DFT results

With HSE, we obtain for the (010) surface of Al3As5GaIn [Cm] (film thickness 8.1 Å) a surface energy σ of 0.7 J/m^2.
Calculations on the (001) surface of tin dioxide [Fd-3m] (film thickness 9.0 Å) with GGA-PBEsol yield a surface energy σ of 0.9 J/m^2.
Calculations on the (11-20) surface of C2NbTa2W [P3m1] (film thickness 4.6 Å) with vdW-DF3-opt2 (remark: doubtful: it includes the strain energy of another functional's geometry) yield a surface energy σ of 3.6 J/m^2.
Calculations on the (10-10) surface of AuSbSn2 [R-3m] (film thickness 7.3 Å) with HSEsol (remark: doubtful: it includes the strain energy of another functional's geometry) yield a surface energy σ of 0.4 J/m^2.
With EAM (force field), we obtain for the (110) surface of Ag2AlPd2 [I4/mmm] (film thickness 4.1 Å) a surface energy σ of 1.3 J/m^2.
With HSE, we obtain for the (110) surface of Au2AgAl [P4/mmm] (8.7 Å film) (remark: doubtful: it includes the strain energy of another functional's geometry) a surface energy σ of 0.9 J/m^2.
Calculations on the (110) surface of Sc2ZnZr [P4/mmm] (film thickness 9.0 Å) with r²SCAN yield a surface energy σ of 1.3 J/m^2.
Calculations on the (110) surface of CHf5N4 [I4/mmm] (film thickness 9.0 Å) with r²SCAN yield a surface energy σ of 1.7 J/m^2.
With HSE12, we obtain for the (100) surface of CaAu4Cd2 [I4/mmm] (10.6 Å film) (remark: doubtful: it includes the strain energy of another functional's geometry) a surface energy σ of 1.0 J/m^2.
With TM, we obtain for the (001) surface of orthorhombic perovskite yttrium scandate (film thickness 5.4 Å) (remark: doubtful: it includes the strain energy of another functional's geometry) a surface energy σ of 1.6 J/m^2.
With HSE12+SOC, we obtain for the (100) surface of Rb2MgClBr3 [Immm] (5.0 Å film) (remark: doubtful: it includes the strain energy of another functional's geometry) a surface energy σ of 0.1 J/m^2.
With r²SCAN, we obtain for the (010) surface of CuTiGe [Pnma] (7.6 Å film) a surface energy σ of 1.9 J/m^2.
With r²SCAN+D4, we obtain for the (101) surface of Ag4Al [I4/m] (10.2 Å film) a surface energy σ of 1.4 J/m^2.
Calculations on the (100) surface of europium hydride bromide [P4/nmm] (film thickness 10.1 Å) with SevenNet-0 (machine-learned potential) yield a surface energy σ of 0.4 J/m^2.
With GGA-PBEsol, we obtain for the (110) surface of AlPtRuTi [P4mm] (film thickness 11.1 Å) a surface energy σ of 1.7 J/m^2.
Calculations on the (101) surface of TiNiSi2 [P4/nmm] (9.8 Å film) with r²SCAN+rVV10 yield a surface energy σ of 2.3 J/m^2.
Calculations on the (100) surface of B2BaIrRh [I-4m2] (film thickness 7.8 Å) with GGA-PBEsol yield a surface energy σ of 1.7 J/m^2.
Calculations on the (100) surface of Fe2Ge2Yb [I4/mmm] (film thickness 7.7 Å) with GGA-PBEsol yield a surface energy σ of 1.7 J/m^2.
With r²SCAN, we obtain for the (010) surface of Au3Sb2 [Ibam] (film thickness 11.3 Å) a surface energy σ of 0.4 J/m^2.
Calculations on the (11-20) surface of Ag2AuPt [R-3m] (film thickness 7.0 Å) with PET-OMat-S (machine-learned potential) yield a surface energy σ of 1.1 J/m^2.
Calculations on the (001) surface of RhRuTe4 [P21/c] (film thickness 12.8 Å) with GGA-PBEsol yield a surface energy σ of 0.8 J/m^2.
Calculations on the (100) surface of CoAu3Cu2Sn6 [C2/m] (13.0 Å film) with r²SCAN yield a surface energy σ of 0.9 J/m^2.
Calculations on the (11-20) surface of CoNi2Ru [P-6m2] (film thickness 7.6 Å) with GGA-PBEsol yield a surface energy σ of 2.8 J/m^2.
Calculations on the (100) surface of scandium aluminate perovskite [Pnma] (film thickness 5.2 Å) with GGA-PBEsol yield a surface energy σ of 1.7 J/m^2.
Calculations on the (11-20) surface of GeRuTa [P-6m2] (film thickness 6.4 Å) with HSE (remark: doubtful: it includes the strain energy of another functional's geometry) yield a surface energy σ of 2.5 J/m^2.
With PET-OMat-S (machine-learned potential), we obtain for the (10-10) surface of Pb2S2SnTe [P-3m1] (film thickness 7.4 Å) a surface energy σ of 0.2 J/m^2.
With SevenNet-l3i5 (machine-learned potential), we obtain for the (010) surface of CoFe2Se4 [C2/m] (film thickness 8.7 Å) a surface energy σ of 0.5 J/m^2.
Calculations on the (111) surface of neptunium dihydride [Fm-3m] (film thickness 5.9 Å) with CHGNet 0.3.0 (machine-learned potential) (remark: not the ground state) yield a surface energy σ of 0.6 J/m^2.
Calculations on the (10-10) surface of Hf3IrAl3Si2 [P-62m] (17.0 Å film) with GGA-PBEsol yield a surface energy σ of 1.7 J/m^2.
Calculations on the (10-10) surface of Ag6SnSr2 [P-3m1] (film thickness 10.3 Å) with HSE (remark: doubtful: it includes the strain energy of another functional's geometry) yield a surface energy σ of 0.6 J/m^2.
With vdW-DF2, we obtain for the (100) surface of Ca4InPd [C2/c] (film thickness 8.5 Å) (remark: doubtful: it includes the strain energy of another functional's geometry) a surface energy σ of 0.7 J/m^2.
With optB86b-vdW, we obtain for the (11-20) surface of CoSi4Ti [R-3m] (film thickness 5.4 Å) (remark: doubtful: it includes the strain energy of another functional's geometry) a surface energy σ of 2.0 J/m^2.